Calculated properties

Q: What does r²SCAN ΔSCF on r²SCAN+rVV10 geometries give for a surface Al atom (bonded to 2 F and 3 O, and to Si of the adsorbate; 0.7 Å below the adsorbate-free surface's top heavy atom) beside reacted SiH2 (turned into FH2Si (with F from the slab, on Al)) on fluorinated α-Al2O3(0001), with 15.3 bridging F per nm² (coverage 0.73 per nm²) (remark: its lab check passed, but had no case like this; its calibration, in a metal, may not carry over; other products may be lower)?
A: The Al 2p3/2 binding energy (referenced to the vacuum level of the adsorbate-free surface, calibrated to one measured line) is 80.96 eV.